Calculated properties

gaseous Ir(O)H2, name: dihydridooxoiridium
functional: CCSD(T)//ωB97X-D3(BJ)
remark: not checked against measurements
vertical ionisation energy (VIE): 9.71 eV
ionization energy (adiabatic): 9.10 eV
VEA: 2.05 eV
electron affinity E(optimized neutral) − E(optimized anion): 2.29 eV
VDE (anion): 2.42 eV

gas-phase reaction Zr(NMe2)3(acac) → Zr(NMe2)2(acac) + NMe2, acac: acetylacetonato
functional: a collision-limit estimate on ωB97M-V//PBE0-D3(BJ)
remark: not checked against measurements
log10 of an upper bound on the high-pressure rate constant in s⁻¹ at 200 °C: -13.7
log10 of an upper bound on the high-pressure rate constant in s⁻¹ at 300 °C: -7.8
log10 of an upper bound on the high-pressure rate constant in s⁻¹ at 400 °C: -3.6

an extra K atom in amorphous WN, relaxed from the largest voids, mean over sites
functional: PBEsol on r²SCAN geometries
remark: not checked against measurements; a learned potential made the glass
formation energy with μ_K = E(bulk K): 1.05 eV

bare TiN(100) surface, surface Ti atom (bonded to 5 N, and to C of the adsorbate; 0.1 Å below the adsorbate-free surface's top heavy atom) beside intact adsorbed GaMe3, coverage = 0.86/nm2
functional: r²SCAN ΔSCF on r²SCAN+rVV10 geometries
remark: its lab check passed, but had no case like this
XPS chemical shift of Ti 2p3/2 from the substrate component: 0.08 eV
Ti 2p3/2 core-level shift excluding final-state screening, relative to the same line of the substrate: 0.18 eV
final-state term of ΔE$_{B}$(Ti 2p3/2) relative to the substrate peak: -0.10 eV

TiCl4 adsorbed on Al-terminated γ-TiAl(110)
functional: optB88-vdW//rev-vdW-DF2
remark: the same calculation in rev-vdW-DF2 missed its lab check on binding energies
Gibbs adsorption energy within the harmonic approximation at 200 °C and 10 Pa: -1.15 eV
Gibbs adsorption energy within the harmonic approximation at 300 °C and 10 Pa: -0.88 eV
Gibbs adsorption energy within the harmonic approximation at 400 °C and 10 Pa: -0.61 eV

interstitial Ca in a-C:H (36 at.% H), charge state 0, averaged over the lowest-energy site in each cell
functional: PBEsol on r²SCAN geometries
remark: not checked against measurements; the glass is a bond-switching model; the glass settled further in some cells; charge or spin leaves the guest in some cells
formation energy with μ_Ca = E(bulk Ca): 0.45 eV
solution energy (atomic Ca reference): -1.66 eV

3R-indium monoselenide, point defect Mo$_\text{i}$
functional: r²SCAN+rVV10 with HSE06 band edges
remark: a lower state may be missing
ZPL energy for hole capture by the +1 charge state: 0.68 eV
relaxation energy for hole capture in charge state +1: 0.12 eV
spectral width of the emission at T = 300 K (h⁺ capture, initial q = +1): 0.19 eV

amorphous InGaZnO4 of low density (4.75 g/cm³), Zn atom (bonded to 4 O; 3.79 Å from the defect) at interstitial H (charge -1; as a hydroxyl; nearest metals Zn at 2.5 Å, Zn at 2.5 Å, Zn at 3.2 Å, Ga at 3.6 Å and In at 3.6 Å)
functional: LAK on r²SCAN geometries
remark: such values missed their lab check; a learned potential made the glass; metals trap two of the electrons, and in HSE06 such forms are almost never as stable as charge +1
⁶⁷Zn C_Q: -25.8 MHz

the gas-phase dissociation Te(SiH3)2 → Te(SiH3) + SiH3
functional: PBE0-D3(BJ)//ωB97X-D3(BJ)
remark: not checked against measurements
BDE(0 K): 2.67 eV

reaction H2* + Cl* → HCl* + H* on Ru/Si-terminated CsCl-type RuSi(110)
functional: optB88-vdW//rev-vdW-DF2
remark: the same calculation in rev-vdW-DF2 missed its lab check
ΔE‡ from the separately adsorbed reactants: 0.74 eV

sapphire (alumina), point defect Ga$_\text{Al}$, -1 charge state, S = 1/2, symmetry close to C3
functional: DD-PBE0 on HSE06 geometries
remark: this charge is never the stable one
N↑ − N↓ summed over all Al atoms: 0.03 electrons
N↑ − N↓ summed over all Ga atoms: 0.45 electrons
N↑ − N↓ summed over all O atoms: 0.53 electrons

monoclinic ZrO2 in P21/c, Ge on Zr's site next to a vacancy of O, charge -2, on the O site with 3 Zr at 2.05 to 2.16 Å, atom: O with 1 Ge at 1.96 Å and 2 Zr at 2.02 to 2.14 Å, 2.0 Å from the defect
functional: HSE06 ΔSCF on r²SCAN geometries
remark: such values missed their lab check
ΔE$_{B}$(O 1s) relative to the same site in the perfect lattice: -0.60 eV
O 1s XPS chemical shift vs. the mean of all oxygen sites in the defect-free crystal: -0.85 eV

4H-silicon carbide, point defect Fe$_\text{Si}$, 4H structure, defect on Si_h with net charge -1 and 5 unpaired electrons
functional: r²SCAN
on-site spring constant k$_{min}$ of iron in the most compliant direction: 17.2 eV/Å²
on-site force constant of Fe along the intermediate principal axis: 17.8 eV/Å²
on-site IFC of Fe (stiffest axis): 17.8 eV/Å²

La-substituted wurtzite Al$_{0.67}$Sc$_{0.33}$N (4.17% cation-site substitution), σ = 0, single SQS configuration, Al$_{30}$Sc$_{16}$La$_{2}$N$_{48}$
functional: r²SCAN
remark: not checked against measurements
lattice constant a: 3.300 Å
unit-cell dimension along the c axis: 5.058 Å

clean Ge-terminated Si(001)-(2×1), reaction Sb2(g) → Sb2* (adsorption of a growth species), 2.36 nm² simulation cell
functional: RPBE//r²SCAN+rVV10
remark: not checked against measurements
adsorption energy (negative values indicate binding): -2.34 eV

*CNH → *CN + *H on TaSi$_{2}$(10-12) (Si-terminated)
functional: rev-vdW-DF2
remark: the surface itself rearranges; the barrier may be far too high, as the path may not begin at the reactant's lowest pose
breaking N-H bond distance at the TS: 1.35 Å
transition-state imaginary-mode wavenumber with immobile slab atoms, sign dropped: 1281 cm^-1
transition-state net Bader charge of the adsorbate: -1.26 e
ZPVE correction to the forward barrier height: -0.23 eV

Cu at the coincidence interface of Rh(111) with Si-terminated 3C-SiC(111), most stable site, one solute atom per 0.75 nm², matched at 4:3 surface cells, rotated by 30°, SiC strained by 0.7% and 0.7%
functional: r²SCAN
remark: an idealized interface, with no sites tried inside the SiC
shortest Cu-Rh distance from the solute: 2.62 Å
shortest Cu-C distance from the solute: 2.78 Å
shortest Cu-Si distance from the solute: 2.86 Å
Bader charge of the copper solute: 0.24 e
local magnetic moment of the Cu solute from Hirshfeld analysis: 0.00 μ_B
Voronoi volume of the Cu solute: 14.0 Å³

gas-phase ion-pair formation e⁻ + TiCpBr3 → TiBr3⁻ + Cp⁺ + e⁻
functional: r²SCAN-D4//ωB97X-D3(BJ)
remark: not checked against measurements
thermodynamic energy threshold E$_{thr}$ at 0 K: 9.39 eV

GeSi$_{3}$ in #115, point defect Re$_\text{Si}$, ordered alloy, 1c site with 4 Si nearest neighbors at an average distance of 2.36 Å
functional: HSE06
remark: this method missed its lab check
highest stable charge q: 0.00 e
lower limit of the stable charge states: -1 e

W-site Mn in free-standing 2H-WSe$_{2}$ single layer
functional: HSE06
remark: may be a broken-symmetry spin state; such sites, shapes and spins missed their lab check
total magnetic moment (spin only) in charge state +1: 0.0 μ_B
total magnetic moment (spin only) in charge state 0: 1 μ_B
total magnetic moment (spin only) in charge state -1: 2 μ_B
total magnetic moment (spin only) in charge state -2: 3 μ_B

single gas-phase pair of neutral Al and Mo atoms, lowest electronic state obtained, classical binary collision, repulsive part of the potential only, energy in the centre-of-mass frame
functional: scalar-relativistic Hartree-Fock
remark: not checked against measurements
diffusion cross-section Q⁽¹⁾ at E = 100 eV: 3.82 Å²
diffusion cross-section Q⁽¹⁾ at E = 300 eV: 2.21 Å²
diffusion cross-section Q⁽¹⁾ at E = 1000 eV: 1.06 Å²
diffusion cross-section Q⁽¹⁾ at E = 3000 eV: 0.502 Å²

amorphous In-Ga-Zn oxide (In:Ga:Zn = 2:3:1), O atom (bonded to 2 Ga and 2 Zn at 1.90 to 2.15 Å), defect-free, quenched sample 2
functional: HSE06 on r²SCAN geometries
remark: such values missed their lab check; a learned potential made the glass
¹⁷O quadrupole coupling C_Q (eQV_zz/h): -2.39 MHz

the gas-phase dissociative electron attachment e⁻ + GeH(NMe2) → GeH + NMe2⁻
functional: B2GP-PLYP-D3(BJ)//ωB97X-D3(BJ)
remark: not checked against measurements
thermodynamic energy threshold E$_{thr}$ at 0 K: 2.94 eV

H-terminated Si(100)-(2×1), one H per surface dimer atom, GeH4 adsorbed, 1.18 nm² periodic slab model
functional: transition-state theory on ωB97M-V//r²SCAN+rVV10
remark: not checked against measurements
150 °C rate constant for desorption as the intact molecule, as log10(k/s⁻¹): 12.3
250 °C rate constant for desorption as the intact molecule, as log10(k/s⁻¹): 12.6
350 °C rate constant for desorption as the intact molecule, as log10(k/s⁻¹): 12.9
450 °C rate constant for desorption as the intact molecule, as log10(k/s⁻¹): 13.0

the reaction SiCl* → Cl* + Si* on Si-terminated NiSi2(111)
functional: harmonic transition-state theory on optB88-vdW//rev-vdW-DF2
remark: the same calculation in rev-vdW-DF2 missed its lab check on barriers; the barrier may be too low, as DFT didn't follow the whole path
log10 k$_{f}$(200 °C) in s⁻¹: 8.9
log10 k$_{f}$(300 °C) in s⁻¹: 9.5
log10 k$_{f}$(400 °C) in s⁻¹: 10.0
log10 of the reverse rate constant in s⁻¹ at 300 °C, per site at unit coverages: 4.6

pristine Mo(110), C atom (bonded to 3 H and N; one of 8 alike) of intact adsorbed Ti(NMe2)4, coverage = 0.89/nm2
functional: r²SCAN ΔSCF on r²SCAN+rVV10 geometries
remark: not checked against measurements
initial-state part of the C 1s shift (relative to C bonded to 3 H and N in gaseous Ti(NMe2)4, after adding the adsorbate-free surface's work function): 1.64 eV

aluminum in #225, (111) cleavage through a layer of substitutional Os on Al sites, Os coverage 3.63 atoms nm⁻² or 1 per 4 primitive 1×1 cells, no net cell charge, cleavage through a 2.30 Å interlayer gap
functional: r²SCAN
cohesive stress at a rigid separation of 2.2 Å: 2.96 GPa

gaseous GaHBr2, name: dibromohydridogallium
functional: CCSD(T)//ωB97X-D3(BJ)
vertical ionisation energy (VIE): 10.74 eV

Ga-Zn-O in the amorphous phase (Ga:Zn at. ratio 5:1), O atom (neighbours Ga at 1.82 Å (which has 5 O), Ga at 1.83 Å (5 O), Zn at 1.97 Å (4 O); 2.44 Å from the defect) at an O vacancy holding two H (charge 0; as two H on metals; the missing O was bonded to 2 Ga and 2 Zn; nearest metals Zn at 1.8 Å, Ga at 2.0 Å, Ga at 2.1 Å, Zn at 2.3 Å and Ga at 3.3 Å)
functional: LAK on r²SCAN geometries
remark: such values missed their lab check; a learned potential made the glass
¹⁷O quadrupole coupling C_Q (eQV_zz/h): 4.87 MHz
η$_{Q}$: 0.42

wet-etch step in which aqueous HF$_{2}$⁻ breaks the Si-Sn bond of the SiGeSn cluster model SiH$_{2}$(OH)-SnH$_{3}$, with 3 extra water molecules treated explicitly, 1 mol L⁻¹ etchant, direct pathway involving no adduct
functional: ωB97M-V/C-PCM//B3LYP-D4
remark: this method missed its lab check
free energy of the pre-reaction complex with respect to the isolated reactants at 25 °C: 21.5 kJ/mol
Gibbs energy of the first transition state relative to the separated reactants (Si-F forms, Si-Sn breaks and 2 H transfers, 25 °C): 59.9 kJ/mol
Gibbs energy of the first intermediate relative to the separated reactants (with the bond broken and a new group on the center, 25 °C): -13.9 kJ/mol
Gibbs free energy ΔG at 25 °C of the second transition state, in which the Si–F bond forms and hydrogen is transferred, referenced to infinitely separated reactants: 8.8 kJ/mol
G(INT2) − G(separated reactants) at 25 °C (bond broken, new group on the center): -8.0 kJ/mol
Gibbs free energy of intermediate 3 (bond cleaved, new group on the central atom) relative to the separated reactants at 25 °C: -27.5 kJ/mol

pristine Si-terminated (001) surface of MnP-type NiSi, slab cut with (Ni) as the second layer, 0.59 Å beneath the top one, surface area per cell 103 Å²
functional: LAK + Boltzmann transport
remark: the same calculation in r2SCAN missed its lab check on pure metals; the bare face reconstructs in this cell
1 - p (0 for a specular surface): 0.421
direction-averaged (ρ − ρ$_{bulk}$)·d per surface of a thick film: 7.55 μΩ cm nm
thickness-normalized surface resistivity contribution, Δρ·t per surface, thick film, [010] current direction: 8.56 μΩ cm nm
thickness-normalized surface resistivity contribution, Δρ·t per surface, thick film, [100] current direction: 6.50 μΩ cm nm
1 - p, unrelaxed (0 for a specular surface): 0.170
Δρ·d per surface, thick-film limit, p = 0: 17.95 μΩ cm nm

F loss from SiHF* to give SiH* and F* on the Si-terminated (111) facet of C54-type TiSi$_{2}$ already carrying 17.6 Si adatoms per nm², periodic surface cell of 1.36 square nanometres
functional: harmonic transition-state theory on optB88-vdW//rev-vdW-DF2
remark: the same calculation in rev-vdW-DF2 missed its lab check on clean surfaces' barriers; the surface itself rearranges; the layer rearranges into a lower form than its reference; the layer has a lower arrangement that the search missed; the search may have missed a lower arrangement of the layer
log10 k$_{f}$(200 °C) in s⁻¹: 1.7
log10 k$_{f}$(300 °C) in s⁻¹: 3.7
log10 k$_{f}$(400 °C) in s⁻¹: 5.0